First-principles data

CuGaSSe (Cc), neutral S vacancy, under +0.75% of biaxial strain in the (001) plane ({001} on the underlying tetragonal axes), 32-atom cell, from the pure elements | r2SCAN meta-GGA | E_f: 3.00 eV
Al4SiO8 (C2/m), V_O⁰ (next to 3 Al), 26-atom cell, chemical potentials of the pure elements | SevenNet-l3i5 (machine-learned potential) | E_f: 6.56 eV
AgMo(010) (P21/m), film thickness 6.1 Å | DFT (PBE) | DOS within ~0.2 eV of EF: 0.840 states/eV per atom
vanadium disulfide (P-3m1), freestanding sheet, 1 ML | r²SCAN+rVV10 | work function Φ: 5.61 eV
Ti2ZrHfO8 (Pm), Hf_Ti⁰ (site 1 of 2), 24-atom cell, chemical potentials of the pure elements | MACE-MPA-0+D3(BJ) (machine-learned potential) | E_f: -1.21 eV
GaAl4AsSb4 (P1), (010) surface, 6.5 Å film | DFT (PBE) | IP: 4.94 eV
LiRh (P-6m2), (11-20) surface, 6.6 Å film | MACE-MPA-0 (machine-learned potential) | surface energy σ: 1.53 J/m2
GaIn3N4 (P3m1), C_N (site 2 of 4), site fraction 1/16 | DFT-LDA (remark: doubtful: it includes the strain energy of another functional's geometry) | ΔE_sub: 3.54 eV
Si2GeSn (P3m1), Bi_Ge, site fraction 1/9 | r2SCAN meta-GGA | ΔE_sub: 1.42 eV
NiRu, (110)-oriented film, ~9 Å thick ({100} of the parent cubic lattice), outermost Ru replaced by Fe | PW91 | DOS within ~0.2 eV of EF: 1.282 states/eV per atom | spin polarisation near the Fermi level: -31.46 % | maximum site-projected spin moment: 3.124 μB
Zn2MgCdSe2Te2 (Cmm2) | r2SCAN meta-GGA (remark: doubtful: it includes the strain energy of another functional's geometry) | alloy formation enthalpy from the Cmm2 parent compounds CdZn3Se2Te2 and CdMg3Se2Te2: 6.018 meV atom⁻¹
PtIrSi2 (P21/m), Si_Ir⁰, 32-atom cell, chemical potentials of the pure elements | DFT (PBE) | E_f: 3.02 eV
Ga2InP3 (I-4m2) | DFT (PBEsol) | unit cell dimension a: 3.937 Å | cell parameter along the c axis: 16.85 Å
GeBi2Te4 (R3m), freestanding sheet, layer count 2 | DFT-LDA | cleaving energy: 0.38 J/m2
Pd5Pt3Ge4Si4 (Pm) | r2SCAN meta-GGA (remark: doubtful: it includes the strain energy of another functional's geometry) | alloy formation enthalpy from the Pm parent compounds Pt2GeSi and Pd2GeSi: -15.46 meV atom⁻¹
RhRu (P4/mmm) | PBEsol+D3(BJ)-ATM | V/N: 13.2 Å3/atom
MoAl12 (Im-3), (001) surface, 11.3 Å film | rev-vdW-DF2 | DOS within ~0.2 eV of EF: 0.452 states/eV per atom
HgCdSSe(11-20) (P3m1), film thickness 4.2 Å | PET-MAD-S 1.6 (machine-learned potential) | surface energy σ: 0.24 J/m2
Hf2CN (P4/mmm) | DFT (PBE) | DOS within ~0.4 eV of EF: 0.226 states/eV per atom | Hill shear modulus: 188.8 GPa | modulus of elasticity (Hill average): 452.8 GPa | alloy formation enthalpy from the Fm-3m parent compounds HfN and HfC: -66.97 meV atom⁻¹ | ν (Hill average): 0.199 | longitudinal wave velocity of the polycrystalline aggregate: 6.201 km s⁻¹
W2CoNi (Pmmm), (110) surface, 8.6 Å film | DFT (PBE) | DOS within ~0.2 eV of EF: 0.982 states/eV per atom
PtSi4 (P4/nbm) | PET-OMat-S (machine-learned potential) | Hill shear modulus: 40.01 GPa | modulus of elasticity (Hill average): 108.6 GPa | C11: 197.2 GPa | C12: 73.56 GPa | C13: 113.8 GPa | C33: 146.4 GPa
MoTaC2 (P-6m2) | DFT (PBEsol) | lowest zone-center optical phonon frequency (negative if imaginary): 159.5 1/cm
Ga7AlTe2Se2S4, freestanding sheet | RPBE (remark: doubtful: it includes the strain energy of another functional's geometry) | mixing energy relative to isostructural Al4TeSeS2 and Ga4TeSeS2 sheets: 3.090 meV atom⁻¹
chalcopyrite silver aluminum sulfide | r2SCAN meta-GGA (remark: doubtful: it includes the strain energy of another functional's geometry) | ΔHf: -0.92 eV per atom
AlScN2(110) (P4/mmm), film thickness 6.5 Å | HSEsol | computed Eg^dir: 2.272 eV
GST124 (R3m) | HSE06 hybrid DFT (remark: doubtful: the step to a band edge, which was taken from another method's bands, may not hold here) | computed E_gap: 0.39 eV
Nb2Br7Cl (Cm) | PBE+D3(BJ) | V/N: 28.3 Å3/atom
Pt2Si (P-62m), (10-10) surface, 22.5 Å film | r2SCAN meta-GGA | work function Φ: 5.15 eV [measured: Pt2Si (I4/mmm): work function 5.6 eV (approximate mid-value of reported values)]
AlGaIn2N4 (Pm), V_Ga⁰, 32-atom supercell | MS2 | total spin moment per cell: 3 μB | maximum site-projected spin moment: 0.459 μB
BiSbSe3 (R3m), freestanding sheet, 1 ML | HSE06@PBE (remark: doubtful) | IP: 5.90 eV
WMoSe2Te2 (P-6m2) | HSE06 hybrid DFT | computed largest Eg near the Fermi energy: 0.586 eV | computed gap between the highest occupied and lowest unoccupied levels: 0.586 eV
TiZrN2 (R-3m), B_i⁰, 32-atom cell, chemical potentials of the pure elements | MACE-MPA-0 (machine-learned potential) | E_f: 3.55 eV